Computed values

ScIrNiIn [#216] was studied in rMS-RPBEl, where its density of states within about 0.4 eV of the Fermi level equals 0.588 states/eV per atom. Within r2SCAN, the (100) surface of Y4InSe3 [I4/mmm] (5.8 Å film) (remark: doubtful) is found to have a density of states within about 0.2 eV of the Fermi level of 0.448 states/eV per atom.